First-principles data

GGA-PBEsol predicts that ordered In$_{0.25}$Al$_{0.25}$Ga$_{0.5}$P (010) in Cm (film thickness 4.0 Å) (remark: doubtful: it includes the strain energy of another functional's geometry) has a surface formation energy of 0.63 J m-2.